DFT results

The (10-10) surface plane of hexagonal magnesium copper arsenide (MgCuAs) (space group P6_3mc, hexagonal) (thickness t = 7.1 Å) was studied in r2SCAN+rVV10, where its VBM depth below vacuum equals 4.46 eV.
Co substituting for Rh in a sheet of RhAlCl6 (1 in 4) was studied in HSEsol, where its VBM depth below vacuum equals 8.14 eV.
The (010) surface plane of monoclinic indium aluminum telluride (InAlTe3) (space group P2_1/c, monoclinic) (thickness t = 16.2 Å) was studied in GGA-PBEsol, where its VBM depth below vacuum equals 5.41 eV.
Within r²SCAN, the (001) surface plane of orthorhombic sodium calcium tantalum oxide (Na3Ca2TaO6) (space group Fddd, orthorhombic) (thickness t = 4.9 Å) is found to have a VBM depth below vacuum of 3.61 eV.
Within HSE, the rhombohedral MgZn3Se3Te (11-20) surface (space group R3m, rhombohedral) (thickness t = 6.2 Å) is found to have a VBM depth below vacuum of 6.15 eV.
Within r²SCAN, the (110) surface plane of tetragonal yttrium scandium indium nitride (YSc2In2N5) (space group I4/mmm, tetragonal) (thickness t = 7.0 Å) is found to have a VBM depth below vacuum of 3.90 eV.
Within GGA-PBEsol, the antifluorite Mg2Ge (111) surface (space group Fm-3m, cubic) (thickness t = 14.7 Å) is found to have a VBM depth below vacuum of 3.30 eV.
Within HSE, the orthorhombic Pb5S3SeTe (100) surface (space group Imm2, orthorhombic) (thickness t = 8.5 Å) is found to have a VBM depth below vacuum of 4.45 eV.
Within TASK, the (110) surface of SrPS4 (space group P-1) (10.8 Å film) is found to have a VBM depth below vacuum of 6.28 eV.
the tetragonal Cs2PbF2Cl2 (100) surface (space group I4/mmm, tetragonal) (thickness t = 4.9 Å) was studied in MS-B86bl, where its VBM depth below vacuum equals 5.49 eV.
Within r²SCAN, the (001) surface plane of monoclinic niobium oxide (NbO2) (space group P2_1/c, monoclinic) (thickness t = 10.1 Å) is found to have a VBM depth below vacuum of 4.78 eV.
Within GGA-PBEsol, the monoclinic Al5P3As2 (100) surface (space group C2, monoclinic) (thickness t = 17.6 Å) is found to have a VBM depth below vacuum of 5.11 eV.
Within GGA-PBEsol, the orthorhombic Cd2STe (010) surface (space group Pmc2_1, orthorhombic) (thickness t = 15.0 Å) is found to have a VBM depth below vacuum of 5.20 eV.
the orthorhombic PbSn2S2Se (110) surface (space group Cmc2_1, orthorhombic) (thickness t = 11.3 Å) was studied in HSE (remark: doubtful: the cell's symmetry or starting geometry may have kept it from a lower structure), where its VBM depth below vacuum equals 5.06 eV.
The (11-20) surface plane of trigonal cesium thallium telluride (CsTlTe) (space group P3m1, trigonal) (thickness t = 7.5 Å) was studied in GGA-PBEsol, where its VBM depth below vacuum equals 3.30 eV.
Within r²SCAN, the monoclinic Ga5P3As2 (100) surface (space group C2, monoclinic) (thickness t = 4.4 Å) is found to have a VBM depth below vacuum of 4.92 eV.
Within DFT-LDA, a two-dimensional crystal of trigonal lead iodide (PbI2) (space group P3m1, trigonal) (3-layer) is found to have a VBM depth below vacuum of 6.40 eV.
Within MS-PBEl, the hexagonal SrHOBr (11-20) surface (space group P6_3mc, hexagonal) (thickness t = 4.1 Å) is found to have a VBM depth below vacuum of 6.29 eV.
The (010) surface plane of monoclinic lithium tin bromide (LiSnBr3) (space group P2_1/m, monoclinic) (thickness t = 4.3 Å) was studied in HISS, where its VBM depth below vacuum equals 7.13 eV.
A neutral Se-site vacancy (site 2 of 4) in a sheet of indium gallium selenide (InGa3Se4) (supercell size: 32 atoms) was studied in HISS (remark: doubtful), where its VBM depth below vacuum equals 6.20 eV.
The (100) surface of PbSn4S5 (space group I4) (13.7 Å film) was studied in HSE, where its VBM depth below vacuum equals 4.53 eV.
Within HSE12s, a two-dimensional crystal of monoclinic hafnium zirconium titanium sulfide (HfZrTiS6) (space group Cm, monoclinic) (2-layer) is found to have a VBM depth below vacuum of 6.87 eV.
Within GGA-PBEsol, a (11-20)-oriented slab of In4NP3 (thickness of about 10 Å, with substitution of the outermost P by Sb) is found to have a VBM depth below vacuum of 4.85 eV.
Within GGA-PBEsol, a (100)-oriented slab of cesium silver bromide (CsAgBr2) (around 10 Å in thickness) is found to have a VBM depth below vacuum of 5.36 eV.
A two-dimensional crystal of YHSe2 was studied in r²SCAN, where its VBM depth below vacuum equals 6.26 eV.
Within r²SCAN, the (001) surface of PbF3 (space group Fm-3m) (9.0 Å film) is found to have a VBM depth below vacuum of 8.60 eV.
A two-dimensional crystal of rhombohedral Hf3S2SeTe3 (space group R3, rhombohedral) (2-layer) was studied in r²SCAN, where its VBM depth below vacuum equals 4.85 eV.
the orthorhombic RbAgH2Br4 (010) surface (space group I222, orthorhombic) (thickness t = 4.0 Å) was studied in GGA-PBEsol, where its VBM depth below vacuum equals 5.90 eV.
The (100) surface plane of tetragonal aluminum zirconium tantalum oxide (AlZrTaO6) (space group P4_2nm, tetragonal) (thickness t = 9.3 Å) was studied in r²SCAN, where its VBM depth below vacuum equals 8.00 eV.
Within GGA-PBEsol, the (110) surface of Ba2SeTe (space group P4/mmm) (16.9 Å film) is found to have a VBM depth below vacuum of 4.37 eV.
Within HSEsol+SOC, a sheet of SnGeO3 (space group P21/c) (1 layer) is found to have a VBM depth below vacuum of 6.54 eV.
The (010) surface of PbTiO3 (space group C2/m) (7.6 Å film) was studied in r2SCAN+rVV10, where its VBM depth below vacuum equals 5.27 eV. When PbTiO3 (P4mm) is measured, the ionisation energy is 6.9 eV (valence band maximum relative to vacuum).